Computed values

- bismuth scandium oxide BiScO₄ (#65): r2SCAN meta-GGA ρ_calc 6.83 g/cm³, energy relative to the most stable decomposition products 22 meV per atom, atomisation energy per atom 5.08 eV per atom
- yttrium copper telluride YCuTe₂ (#156): r2SCAN+rVV10 atomic volume 27.7 Å³ per atom